WC predicts that BaSr3Po4 [Pm-3m] (remark: doubtful: it includes the strain energy of another functional's geometry) has a formation energy referenced to the Fm-3m phases of BaPo and SrPo of 13.70 meV per atom.